Simulation summary

We ran r2SCAN on V4N3 (space group I4/mmm) and found that its total magnetic moment per atom is 0.00 μB per atom.
We ran Boltzmann equation in the hybrid HSE06 on TaLi3Te4 (space group P-43m) (temperature: 300) and found that its orientationally averaged κ_ph at room temperature from the BTE with HSE06 force constants is 1.15 W/(m K), its κ_L along the lowest-κ direction at room temperature (HSE06, BTE) is 1.15 W/(m K), its ratio of maximum to minimum directional lattice thermal conductivity at room temperature from the Boltzmann transport equation with HSE06 is 1.00, its mean relative phonon linewidth at room temperature (HSE06) is 4.4 % and its coherence fraction κ_C/κ_L at room temperature (HSE06, BTE) is 6.62 %.
We ran HSE06 on FeCu2SiSe4 (space group I-42m) and found that its calculated E_g is 2.06 eV.
When the (110) surface plane of SnIn2CdP4 (space group I-42m) is calculated with r2SCAN+rVV10, the E_surf is 0.84 J m⁻².
When Ni2Ge3O8 (space group R-3m) (temperature: 300) is calculated with Boltzmann equation in r2SCAN+U, the mean fractional linewidth ⟨Γ/ω⟩ at room temperature from the r2SCAN+U phonon Boltzmann equation is 1.60 % and the wave-like tunneling fraction of the lattice thermal conductivity at room temperature from the Boltzmann transport equation with r2SCAN+U is 2.87 %.
When vanadium antimonate (space group P2_1/m) is calculated with r2SCAN+rVV10, the total magnetic moment per atom is 0.00 μB per atom.
We ran r2SCAN on the (110) surface plane of zinc-blende beryllium sulfide (space group F-43m) and found that its E_surf is 0.71 J m⁻².
When NaTaSe2 (space group P63/mmc) is calculated with HSE06, the calculated E_g is 0.94 eV.
We ran r2SCAN+rVV10 on Zr2Co2SnTe (space group Pmc21) and found that its E_f is -0.44 eV/atom.
When InK3Sb2 (space group Ibam) is calculated with r2SCAN+rVV10, the mass per unit volume is 3.40 g/cc, the energy relative to the most stable decomposition products is -9 meV atom⁻¹ and the E_coh per atom is 2.39 eV/atom.
When Re3Mo5Lu4 (space group R-3m) (spin-orbit: if heavy) is calculated with Eliashberg theory (on r2SCAN's linear response, with PBEsol's spin-orbit correction), the r2SCAN-based isotropic Migdal–Eliashberg critical temperature corrected for spin-orbit interaction where applicable is 0.3 K, the T_c (anisotropic Eliashberg, r2SCAN, any SOC correction included) is 0.4 K, the electron-phonon coupling strength from r²SCAN with any correction for spin-orbit interaction is 0.40, the logarithmic average phonon frequency ω_log in r2SCAN, including any spin-orbit correction is 15.3 meV, the linear specific heat coefficient γ_el (r2SCAN, incl. any SOC correction) is 27.23 mJ/(mol K²) and the clean-limit London penetration depth (r2SCAN, with any spin-orbit correction) is 52 nm.
When GaHg2CuTe4 (space group P-42m) is calculated with r2SCAN+rVV10, the shear modulus of elasticity is 18 GPa and the Young's modulus is 49 GPa.
When the (10-10) surface plane of Nb19Ge5 (space group P-3) is calculated with r2SCAN, the electron work function is 3.88 eV.
We ran r2SCAN on MoTiNa2O6 (space group R3) and found that its average volume per atom is 11.3 Å3/atom.
We ran G0W0 with spin-orbit coupling on SnCa2GeTe4 (space group Cm) and found that its calculated E_g is 0.70 eV.
We ran r2SCAN on Al5CuWTa (space group Pmm2) and found that its E_f is -0.23 eV/atom.
When Zr2MgH6 (space group R-3m) is calculated with PBEsol, the average volume per atom is 8.8 Å3/atom.
When Mo2BiLu3O12 (space group P-1) is calculated with r2SCAN+U, the mass per unit volume is 8.14 g/cc and the energy relative to the most stable decomposition products is -16 meV atom⁻¹.
When Na5(IO3)4F·2H2O (space group I4) is calculated with HSE06, the calculated min. direct gap is 4.81 eV.
We ran r2SCAN on the (21-30) surface of PdP (space group P63/mmc) and found that its E_surf is 0.58 J m⁻².
We ran Meep, on r2SCAN on TaTiN2 (space group P6_3/mmc) and found that its contrast of the reticle's dense line/space pattern is 98.7 % and its mask ΔBF between two pitches is 6.4 nm.
We ran r2SCAN+rVV10 on hexagonal ZnIn2S4 (space group P-3m1) and found that its total magnetic moment per atom is 0.00 μB per atom.
We ran r2SCAN+rVV10 on KSb3S5 (space group P2_1/c) and found that its lowest zone-center optical phonon frequency is 29 cm⁻¹, its wavenumber of the highest vibrational mode at the Brillouin zone center with TO–LO splitting is 360 cm⁻¹, its static birefringence is 3.97 and its lowest IR-active phonon frequency is 45 cm⁻¹.
We ran LDA on the (20-21) surface plane of In3IrRh2Zr3 (space group P-6) and found that its E_surf is 1.80 J m⁻².